Ag1 Cl6 Mn1 Na2 (P2_1/c, #14) was studied in r²SCAN+U, where its formation energy equals -1.48 eV/atom.
Au1 N3 Tm4 (P6_3/mmc, #194) was studied in r²SCAN, where its formation energy equals -1.72 eV/atom.
AlOsO4 (P2/c) was studied in r²SCAN, where its formation energy equals -1.97 eV/atom.
Sc2ZrAs2Se2 (P21/m) was studied in r²SCAN+rVV10, where its formation energy equals -1.59 eV/atom.
CaIrNbO6 (P21) was studied in r²SCAN+rVV10, where its formation energy equals -2.23 eV/atom.
RbNa3O2 (P4/nmm) was studied in r²SCAN, where its formation energy equals -1.28 eV/atom.
zincblende iron mononitride (F-43m, #216) was studied in PBE, where its formation energy equals -0.13 eV/atom.
Rb1 S1 Tl1 (Pnma, #62) was studied in r²SCAN+rVV10, where its formation energy equals -0.89 eV/atom.
Within r²SCAN, P1 Rh1 Zr1 (Pnma, #62) is found to have a formation energy of -1.39 eV/atom.
Within r²SCAN, H5 V2 Zr1 (I4_1/amd, #141) is found to have a formation energy of -0.26 eV/atom.
Be4P2O5F8 (C2) was studied in PBE, where its formation energy equals -2.80 eV/atom.
KBaBiSnTe5 (Cmc21) was studied in r²SCAN+rVV10, where its formation energy equals -0.85 eV/atom.
RbAuSe2 (P2/m) was studied in r²SCAN+rVV10, where its formation energy equals -0.67 eV/atom.
Within r²SCAN, CaTiN2 (P4/nmm) is found to have a formation energy of -1.65 eV/atom.
LiYS2 (R-3m) was studied in HSE06, where its formation energy equals -2.05 eV/atom.
Within r²SCAN+U, Cl6 Co1 Tc1 (P4/n, #85) is found to have a formation energy of -0.94 eV/atom.
Within PBE0, BaSiF6 (Fm-3m) is found to have a formation energy of -3.69 eV/atom. Experimentally, BaSiF6 (R-3m) has a formation enthalpy of -2894 kJ/mol, or -3.749 eV/atom (298 K).
Within PBE, Ag1 O2 Sc1 (P6_3/mmc, #194) is found to have a formation energy of -2.27 eV/atom.
Within r²SCAN, NaYbW2O8 (I-4) is found to have a formation energy of -2.63 eV/atom.
Cl3 F2 In1 Sr2 (I4/mmm, #139) was studied in r²SCAN, where its formation energy equals -2.86 eV/atom.
ordered Ba0.5Sr0.5MnO3 (Fm-3m, #225) was studied in r²SCAN, where its formation energy equals -2.52 eV/atom.
O4 Tl4 Zr1 (I-4, #82) was studied in r²SCAN+rVV10, where its formation energy equals -1.55 eV/atom.
Ag1 Cl3 Rb2 (Pnma, #62) was studied in HSEsol, where its formation energy equals -1.61 eV/atom.
Cu3 Li1 O2 (Ibam, #72) was studied in r²SCAN, where its formation energy equals -0.91 eV/atom.